At the PET-OMAD-S (machine-learned potential) level, BaZrPI in R3m shows a V/N of 27.7 Å³ per atom.

According to PBE, NaMnF4 in P21/c ((001) plane strained biaxially by +1%) has a calculated energy gap of 1.22 eV.